Simulation summary

## cubic FeRuSi2 (space group No. 225)
r2SCAN meta-GGA results
E_f: -0.39 eV atom⁻¹

## TaNb2VIr4Ge4 (space group Pm)
r2SCAN, with independent particles results
film k at 365 nm: 2.65
thin-film refractive index (n) at λ = 365 nm: 2.98

## tetragonal MgZn2NF3 (space group No. 123), (102) slab
r2SCAN meta-GGA results
surface energy γ: 0.81 J/m2

## orthorhombic SrMgO2 (space group No. 62)
r2SCAN meta-GGA results
electronic contribution to the dielectric constant from r2SCAN: 3.32

## rhombohedral Cd8ZrTi7O24 (space group No. 146)
r2SCANh results
net magnetization: 0.00 μB per atom

## orthorhombic KInSiTe4 (space group No. 23), temperature: 900, bands: hse06, carriers: electrons, doping: 19
phonons at Γ and the response to a field (r2SCAN) results
relative permittivity ε_r (static, AMSET input): 8.7
effective polar phonon energy: 16 meV

## tetragonal Ni4Be2Si (space group No. 139)
r2SCAN meta-GGA results
net magnetization: 0.00 μB per atom

## HfSiO4 (space group I41/amd)
r2SCAN meta-GGA results
ε_inf: 3.71
lowest optical phonon frequency ω_opt(Γ): 144 cm-1
frequency of the highest optical mode at the Γ point (LO–TO splitting included): 1110 cm-1
experimental value: HfSiO4 (phase not stated): electronic permittivity 3.8

## hexagonal AgScO2 (space group No. 194), wavelength: 193
HSE06 with independent particles, at long wavelengths results
HSE06 independent-particle refractive index in the long-wavelength limit: 2.13
zero-frequency IPA birefringence from the HSE06 band structure: 0.093

## Cu2Mg2Hg3CdGa2Te10 (space group C2), (101) surface
r2SCAN+rVV10 results
surface energy γ: 0.38 J/m2

## Cs7NaPb8 (space group Pa-3)
HSE06 hybrid DFT results
calculated minimum vertical gap between the valence and conduction bands: 1.41 eV
calculated E_g (with SOC): 1.12 eV

## rhombohedral Co4Sn6Te3S3 (space group No. 148), (10-11) slab, spin-unpolarized
r2SCAN meta-GGA results
surface energy γ: 0.69 J/m2

## rhombohedral indium monoarsenide (InAs) (space group No. 160), temperature: 300, grain: 50
r2SCAN+rVV10 results
lattice thermal conductivity along the most conductive direction at 300 K (BTE, r2SCAN): 22.44 W/mK
isotope-pure κ_ph at T = 300 K, averaged over directions (BTE, r2SCAN): 21.75 W/mK
4ph scattering rate Γ_4ph normalised by the total rate for heat-carrying modes at 300 K (BTE with r2SCAN force constants): 27.2 %
Λ_50 at 300 K (phonon BTE, r2SCAN): 389.9 nm
lattice thermal conductivity along the a axis at 300 K from the Boltzmann transport equation with r2SCAN: 21.35 W/mK
κ_lat,b (300 K, BTE, r2SCAN): 21.35 W/mK
experimental value: InAs (F-43m): thermal conductivity 0.26 W/(cm K), or 26 W/(m K) (300 K)

## monoclinic tetrafluorophosphorane (PHF4) (space group No. 14)
r2SCAN meta-GGA results
ε_inf: 1.91

## tetragonal Nb4MoGaAl2 (space group No. 140)
r2SCAN meta-GGA results
E_f: -0.31 eV atom⁻¹

## rhombohedral Y14N9S5 (space group No. 166)
r2SCAN meta-GGA results
E_f: -2.06 eV atom⁻¹